Calculated properties

| Compound | Space group | Method | Remark | ΔE_mix vs. R-3m BaSrCl4 and R-3m BaSrI4 [meV/atom] |
|---|---|---|---|---|
| BaSrI2Cl2 | R3m | SevenNet-l3i5 (machine-learned potential) | doubtful: the cell and its end members may not have kept one structure | 76.50 |
| SrBaICl3 | R3m | DFT (PBEsol) | doubtful: the cell and its end members may not have kept one structure | 17.25 |